[r2SCAN+rVV10] amorphous SiO₂ with 4.1 OH/nm², bis(2,4-dimethylpentadienyl)ruthenium adsorbed, 1.45 nm² cell (remark: one patch of a glass that a learned potential made; the slab has a lower form): dipole moment change per cell upon adsorption (positive end outward = positive) = 0.36 e Å, zero-point correction to the adsorption energy, ΔE_ZPE = 0.05 eV, entropy change upon adsorption within the harmonic approximation, T = 250 °C, p = 1 bar = -192 J/(mol K)